Simulation summary

We ran r²SCAN+rVV10 on the reaction O-H* + O-SiHCl2* → (O)2SiHCl* + HCl (later ligand exchange; following O-H* + SiHCl3 → O-SiHCl2* + HCl; the grafted Si is bonded to one O of the surface) on OH-covered a-SiO2 with 4.1 OH nm⁻² (lateral cell area of 1.45 nm²) (remark: one patch of a glass that a learned potential made) and found that its length of the new Si-O bond in the product is 1.64 Å and its length of the new H-O bond in the product is 0.96 Å.